1. monoclinic Tl₂Cu₂TiSe₄ (space group C2/m, no. 12): r2SCAN mass density 7.369 g/cm^3, mean nearest-neighbour (NN) spacing 2.618 Å, lattice constant a 14.23 Å, cell parameter along the b axis 3.817 Å, lattice parameter c 7.881 Å, β (conventional cell) 108.7 degrees
2. tetragonal RbCu₄Bi₃ (space group P4/mmm, no. 123): r2SCAN ΔHf 0.07 eV atom⁻¹
3. tetragonal RbCuWO₄ (space group I-4, no. 82): AM05 calculated smallest direct gap 2.015 eV
4. tetragonal Hg₂SiTe₄ (space group I-42m, no. 121): vdW-DF2 ΔHf -0.09 eV atom⁻¹